{"compound": "hafnium tantalum tungsten carbide HfTa₃WC₅", "space_group": "No. 107", "system": "(110) facet, 8.9 Å film", "method": "HSE12s", "density of electronic states g(E) within roughly 0.2 eV on either side of the Fermi level [states/eV per atom]": 0.258}
{"compound": "Cr₃CN", "space_group": "No. 63", "system": "(110) facet, 5.3 Å film", "method": "PBEsol", "density of electronic states g(E) within roughly 0.2 eV on either side of the Fermi level [states/eV per atom]": 0.967}
{"compound": "intermetallic IrPt₃", "space_group": "No. 129", "system": "(100) facet, 8.2 Å film", "method": "HSEsol", "density of electronic states g(E) within roughly 0.2 eV on either side of the Fermi level [states/eV per atom]": 1.121}
{"compound": "manganese bismuth oxide MnBiO₄", "system": "(110) surface slab, about 8 Å thick (on the ordered crystal's own axes), with Se for the outermost O", "method": "r²SCAN", "density of electronic states g(E) within roughly 0.2 eV on either side of the Fermi level [states/eV per atom]": 0.296, "electron spin polarization in an energy window around EF [%]": 97.41, "highest spin magnetic moment among all atomic sites [μB]": 3.481}
{"compound": "titanium vanadium germanide TiVGe", "space_group": "No. 129", "system": "(001) facet, 14.0 Å film", "method": "PBEsol", "density of electronic states g(E) within roughly 0.2 eV on either side of the Fermi level [states/eV per atom]": 0.982, "electron spin polarization in an energy window around EF [%]": 27.66, "highest spin magnetic moment among all atomic sites [μB]": 0.558}
{"compound": "intermetallic Sc₆NiZn₅", "space_group": "No. 65", "system": "(010) facet, 6.9 Å film", "method": "HSE06", "density of electronic states g(E) within roughly 0.2 eV on either side of the Fermi level [states/eV per atom]": 0.801}
{"compound": "MnCoZn2", "space_group": "I4/mmm", "system": "(100) surface, 3.6 Å film", "method": "PBEsol+SOC", "density of electronic states g(E) within roughly 0.2 eV on either side of the Fermi level [states/eV per atom]": 0.782, "highest spin magnetic moment among all atomic sites [μB]": 3.663, "largest single-atom μ_orb (magnitude) [μB]": 0.067}
{"compound": "intermetallic Ta₃Ru₂Al", "space_group": "No. 123", "system": "(110) facet, 8.4 Å film", "method": "r²SCAN", "density of electronic states g(E) within roughly 0.2 eV on either side of the Fermi level [states/eV per atom]": 0.557}
{"compound": "intermetallic MgSc₂Zn", "space_group": "No. 99", "system": "(110) facet, 8.9 Å film", "method": "HSEsol", "density of electronic states g(E) within roughly 0.2 eV on either side of the Fermi level [states/eV per atom]": 0.629}
{"compound": "intermetallic Li₂NiIn", "space_group": "No. 216", "method": "r²SCAN", "density of electronic states g(E) within roughly 0.2 eV on either side of the Fermi level [states/eV per atom]": 0.450, "mean magnitude of the group velocity on the Fermi surface [10⁵ m/s]": 7.049}
{"compound": "intermetallic Ir₂Co", "space_group": "No. 139", "system": "(110) facet, 9.4 Å film", "method": "HSE06", "density of electronic states g(E) within roughly 0.2 eV on either side of the Fermi level [states/eV per atom]": 0.530, "electron spin polarization in an energy window around EF [%]": -3.33, "highest spin magnetic moment among all atomic sites [μB]": 2.305}
{"compound": "intermetallic Mn₂Ga₂Sn", "space_group": "No. 164", "system": "(0001) facet, 5.0 Å film", "method": "PBEsol+SOC", "density of electronic states g(E) within roughly 0.2 eV on either side of the Fermi level [states/eV per atom]": 0.829, "highest spin magnetic moment among all atomic sites [μB]": 3.449, "largest single-atom μ_orb (magnitude) [μB]": 0.030}
{"compound": "intermetallic V₂Al₃", "space_group": "No. 213", "system": "(001) facet, 11.6 Å film", "method": "HSE06", "density of electronic states g(E) within roughly 0.2 eV on either side of the Fermi level [states/eV per atom]": 0.409}
{"compound": "intermetallic Ca₂Cu₂Ga", "space_group": "No. 71", "method": "PBEsol", "density of electronic states g(E) within roughly 0.2 eV on either side of the Fermi level [states/eV per atom]": 0.496}
{"compound": "intermetallic Au₈Ag₃", "space_group": "No. 12", "system": "(100) facet, 4.4 Å film", "method": "HSE06", "density of electronic states g(E) within roughly 0.2 eV on either side of the Fermi level [states/eV per atom]": 0.230}
{"compound": "SrMgPdSi2", "space_group": "I-4m2", "system": "(100) surface, 8.5 Å film", "method": "PBEsol", "remark": "doubtful", "density of electronic states g(E) within roughly 0.2 eV on either side of the Fermi level [states/eV per atom]": 0.452}
{"compound": "tantalum germanide Ta₂Ge", "space_group": "No. 140", "system": "(101) facet, 4.0 Å film", "method": "HSE06", "density of electronic states g(E) within roughly 0.2 eV on either side of the Fermi level [states/eV per atom]": 0.564}
{"compound": "intermetallic Y₃ScAg₂", "space_group": "No. 123", "system": "(110) facet, 7.5 Å film", "method": "mBEEF", "density of electronic states g(E) within roughly 0.2 eV on either side of the Fermi level [states/eV per atom]": 1.200}
{"compound": "intermetallic Y₂Hf₂Ir₃", "space_group": "No. 166", "system": "(101̄1) facet, 3.9 Å film", "method": "HISS", "density of electronic states g(E) within roughly 0.2 eV on either side of the Fermi level [states/eV per atom]": 0.676}
{"compound": "YSc2N", "space_group": "R-3m", "method": "v2-sregTM", "density of electronic states g(E) within roughly 0.2 eV on either side of the Fermi level [states/eV per atom]": 1.181, "mean magnitude of the group velocity on the Fermi surface [10⁵ m/s]": 1.872}
{"compound": "Ru2Co2NiAl5", "space_group": "R-3m", "system": "(11-20) surface, 8.2 Å film", "method": "PBEsol", "density of electronic states g(E) within roughly 0.2 eV on either side of the Fermi level [states/eV per atom]": 0.720}
{"compound": "niobium vanadium gallium carbide Nb₃VGa₂C₂", "space_group": "No. 156", "method": "r²SCAN+D3(BJ)", "density of electronic states g(E) within roughly 0.2 eV on either side of the Fermi level [states/eV per atom]": 0.469}
{"compound": "intermetallic V₂CrMn", "space_group": "No. 225", "method": "PBEsol", "density of electronic states g(E) within roughly 0.2 eV on either side of the Fermi level [states/eV per atom]": 0.624, "mean magnitude of the group velocity on the Fermi surface [10⁵ m/s]": 4.551}
{"compound": "Sn₃TeSe₃", "space_group": "No. 11", "system": "(100) facet, 8.8 Å film", "method": "optB86b-vdW", "density of electronic states g(E) within roughly 0.2 eV on either side of the Fermi level [states/eV per atom]": 0.318}